Computed values

With r2SCAN, we obtain for the (100) face of orthorhombic ScGdO₃ (top layer 2 O, then GdO, from the bulk band edges) an ionization potential of 6.40 eV.
Calculations on the (010) surface of La5MnOs3O16 (P-1) (ending in O over O, O, La, LaOs, La, O, O, 2 O, O, 2 O and Os, from the bulk band edges) with r²SCAN+U yield an ionization potential of 4.13 eV.
Calculations on the (102) face of tetragonal Cu₂Bi₂O₂TeS (P4mm, No. 99) (top layer Cu, then O and S, from the bulk band edges) with r2SCAN yield an ionization potential of 4.32 eV.
With HSE06, we obtain for the (101̄2) face of trigonal InSiSe₃ (P3̄1m, No. 162) (top layer Se, then Se, InSi, Se and Se, from the bulk band edges) an ionization potential of 6.31 eV.
Calculations on the (310) face of orthorhombic GaCu₂LaSr₂O₇ (Ima2, No. 46) (top layer Cu, then Cu and Sr, from the bulk band edges) with r2SCAN yield an ionization potential of 4.60 eV.
Calculations on the (0001) face of rhombohedral Ga₂HgSe₂ (R3̄m, No. 166) (top layer Hg, then Se, from the bulk band edges) with HSE06 yield an ionization potential of 5.69 eV.
With r²SCAN+rVV10, we obtain for the (0001) surface of PtSe2 (R-3m) (ending in Se over Pt, from the bulk band edges) an ionization potential of 5.33 eV.
With r²SCAN+U, we obtain for the (105) surface of Nd4Ni3O8 (I4/mmm) (ending in O over Nd, from the bulk band edges) (remark: 4f levels left out) an ionization potential of 4.29 eV.
With r2SCAN, we obtain for the (100) face of orthorhombic LaOS (Cmce, No. 64) (top layer a half-occupied layer of S, then La, from the bulk band edges) an ionization potential of 5.55 eV.
Calculations on the (101) surface of In2TeSe4 (I4/m) (ending in Se over In, from the bulk band edges) with r²SCAN+rVV10 yield an ionization potential of 5.91 eV.
With r2SCAN, we obtain for the (101̄1) face of trigonal Ca₁₀P₆O₂₄Te (P3̄, No. 147) (top layer O (out of CaO₂), then Ca (out of CaO), O (out of CaO), O, PO, CaO (out of CaO₂) and PO₂, from the bulk band edges) an ionization potential of 5.48 eV.
Calculations on the (001) face of triclinic C₁₆H₂₆Cu₂N₄O₁₂ (P1̄, No. 2) (top layer H, then H, H, C, O, HO (out of H₂O) and C₂H, from the bulk band edges) with HSE06 yield an ionization potential of 7.04 eV.
With HSE06, we obtain for the (001) surface of RhSi3P3 (P21) (ending in P over SiP, from the bulk band edges) an ionization potential of 5.91 eV.
With HSE06, we obtain for the (011̄) face of triclinic CrPd₂O₆ (P1̄, No. 2) (top layer 3 O, then Pd₂Cr, from the bulk band edges) an ionization potential of 8.78 eV.
Calculations on the (011̄1) face of trigonal Er₂O₂Se (P3̄m1, No. 164) (top layer O, then Er, from the bulk band edges) with HSE06 (remark: 4f levels left out) yield an ionization potential of 5.44 eV.
Calculations on the (101) face of tetragonal VSbO₄ (I4₁md, No. 109) (top layer a half-occupied layer of O, then SbO₂, from the bulk band edges) with HSE06 yield an ionization potential of 6.00 eV.
With r²SCAN+U, we obtain for the (110) face of orthorhombic MoScO₄ (Pbcn, No. 60) (top layer O, then Mo, from the bulk band edges) an ionization potential of 5.57 eV.
With r2SCAN, we obtain for the (111) face of half-Heusler SnPdHf (F4̄3m, No. 216) (top layer Hf, then Pd, from the bulk band edges) an ionization potential of 3.70 eV.
With HSE06, we obtain for the (011) face of orthorhombic CuCsBr₃ (C222₁, No. 20) (top layer a half-occupied layer of Br, then CuBr, from the bulk band edges) an ionization potential of 7.03 eV.
With r2SCAN, we obtain for the (100) face of orthorhombic CaH₂ (top layer H, then H and Ca, from the bulk band edges) an ionization potential of 5.57 eV.
With HSE06, we obtain for the (001) face of monoclinic Ba₆Si₂O (P2₁/c, No. 14) (top layer 2 Ba, then Ba, from the bulk band edges) an ionization potential of 2.40 eV.
With r2SCAN, we obtain for the (201) surface of TcP3 (Pnma) (ending in P over P, P and P, from the bulk band edges) an ionization potential of 5.28 eV.
Calculations on the (101̄1) face of rhombohedral Ru₃Zr₂Sb₂ (R3m, No. 160) (top layer Zr, then Ru, Sb, Ru, Zr and Ru, from the bulk band edges) with HSE06 yield an ionization potential of 3.10 eV.
With HSE06, we obtain for the (011) face of monoclinic Ge₃F₈ (P2₁/c, No. 14) (top layer Ge, then F, from the bulk band edges) an ionization potential of 8.81 eV.